DFT results

Within r2SCAN+U, the monoclinic NaAg₃Bi₂Ni₄V₆O₂₄ (011) surface [#15] (remark: may be polar) is found to have a surface energy of 0.95 J/m².